With r²SCAN, we obtain for Mgᵢ diffusion in hexagonal AlCTa₂ in P6₃/mmc, No. 194 a local magnetic moment on Mg in the transition state of 0 μ_B, a relaxation volume ΔV_rel at the transition state of 15.3 Å^3, a d_min(Mg-Al) at the TS of 2.40 Å and a d_min(Mg-Ta) at the TS of 2.80 Å. Calculations on Mg migration by the interstitial mechanism in ZrB2 in P6/mmm with r²SCAN yield a magnetic moment of the magnesium atom in the minimum-energy configuration of 0 μ_B, a relaxation volume in the lowest-energy state of 26.1 Å^3, a d_min(Mg-B) in the lowest-energy configuration of 2.08 Å and a d_min(Mg-Zr) in the lowest-energy configuration of 2.64 Å.